DFT results

phonons alone in r2SCAN, at 300 K predicts that Nb4 Si5 V2 (space group Ibam) has an electron mean free path λ at 300 K (r2SCAN) of 2.7 nm. r2SCAN+rVV10 gives cubic aluminum arsenide (100) covered by orthorhombic InGaN2(100) [wurtzite (11-20)] a W_sep of 2.11 J m-2, a d_min (film–substrate) of 1.84 angstrom and an interfacial dipole energy of -0.459 eV. r2SCAN+rVV10 with HSE06 band edges predicts that the iridium(111)–thorium dioxide (110) (fluorite structure) interface has an n-type Schottky barrier height of 3.51 eV. r2SCAN gives Au3Ru on amorphous HfO2 (remark: a learned potential made the glass) a separated-electrode WF of 5.02 eV and an unrelaxed W_sep of 0.552 J m-2. r2SCAN+rVV10 predicts that orthorhombic tantalum(V) nitride (001) covered by cubic silicon(111) has a d_min (film–substrate) of 1.81 angstrom. HSE06+SOC gives CdTe/Cd0.8125Mg0.1875Te on CdTe(001) a conduction-band offset (Cd0.8125Mg0.1875Te minus CdTe) of 0.170 eV, a valence-band offset (CdTe minus Cd0.8125Mg0.1875Te) of 0.119 eV, a computed band gap Eg of CdTe of 1.27 eV and a computed band gap Eg of Cd0.8125Mg0.1875Te of 1.55 eV. r2SCAN+rVV10 predicts that cubic zinc sulfide (110) covered by tetragonal molybdenum disilicide (001) (remark: this method failed a lab check: work of separation) has a W_sep of 1.16 J m-2. r2SCAN+rVV10 predicts that cubic SrTl(100) covered by tetragonal NbRu(101) has a W_sep of 2.28 J m-2, a d_min (film–substrate) of 2.67 angstrom and a work function difference (NbRu minus SrTl) of 0.507 eV.